Computed values

When Ge at the Al position (4-fold site) in brownmillerite-type Ca2Al2O5 (1 of 8 replaced) is calculated with r2SCAN meta-GGA, the lattice constant a is 14.78 Å, the lattice constant b is 5.330 Å, the lattice constant c is 5.203 Å, the mean distance from the doped site to its 4 nearest neighbours is 1.864 Å and the change in volume per atom is 0.977 %.

We ran DFT (PBEsol) on CdIn4P4Se (R3m, rhombohedral) and found that its formation energy is -0.26 eV/atom.

We ran r2SCAN meta-GGA on a neutral Co-on-Fe antisite (next to 1 Co and 11 Ni) in Fe3CoNi8 (Cmmm, orthorhombic) (24-atom simulation cell) and found that its density of states within about 0.4 eV of the Fermi level is 0.632 states/eV per atom, its spin polarisation near the Fermi level is -56.95 %, its net spin moment of the cell is 32.46 μB and its largest spin moment on one atom is 3.153 μB.

We ran HSE06 hybrid DFT on the (100) surface of BaCrO4 (I41/amd) (3.9 Å film) and found that its electron affinity is 3.27 eV.

When Rh at the Co position in VCoPtPd (I-4m2, tetragonal) (1 of 8 replaced) is calculated with r2SCAN meta-GGA (remark: doubtful), the lattice constant a is 3.816 Å, the lattice constant c is 7.576 Å, the mean distance from the doped site to its 12 nearest neighbours is 2.706 Å and the change in volume per atom is 0.487 %.

When Sc3Ti3FeSb2 (P-62m, hexagonal) is calculated with TPSS, the volume is 19.7 Å³/atom.

We ran r2SCAN+D3(BJ)-ATM on Cd at the Ta position (site 3 of 3) in 4H(a)-TaSe2 (1 of 12 replaced) and found that its substitution energy is 3.02 eV.

We ran HSE06 hybrid DFT on Co at the Ni position in Sc2Ni2O7 (Fd-3m, cubic) (1 of 8 replaced) and found that its lattice constant a is 9.417 Å, its mean distance from the doped site to its 6 nearest neighbours is 1.845 Å and its change in volume per atom is 0.128 %.